PET-OMat-S (machine-learned potential) run on Pb2SSe (P4/nmm), (100) surface, 8.6 Å film finished: surface energy = 0.22 J/m2
SevenNet-l3i5 (machine-learned potential) run on tetragonal RuCuAl2 (P4/mmm, no. 123), (110) surface, 6.4 Å film finished: surface energy = 1.67 J/m2
RPBE run on Al3PAs2 (I-4m2), (100) surface, 5.9 Å film (remark: doubtful: it includes the strain energy of another functional's geometry) finished: surface energy = 0.76 J/m2
SevenNet-l3i5 (machine-learned potential) run on orthorhombic ordered Ge0.5Si0.5O2 (C2221, no. 20), (110) surface, 5.1 Å film finished: surface energy = 0.54 J/m2
PBE+D3(BJ) run on tetragonal lithium aluminum oxide (P41212, no. 92), (001) surface, 4.7 Å film (remark: doubtful: it includes the strain energy of another functional's geometry) finished: surface energy = 1.84 J/m2
r2SCAN run on tetragonal Ag4WO4 (I4/mmm, no. 139), (001) surface, 9.7 Å film finished: surface energy = 0.32 J/m2
PET-MAD-S 1.6 (machine-learned potential) run on hexagonal Hf5Zr (P-6m2, no. 187), (11-20) surface, 9.5 Å film finished: surface energy = 2.05 J/m2
LDA run on HfSiO4 (I41/amd), (110) surface, 9.2 Å film finished: surface energy = 1.63 J/m2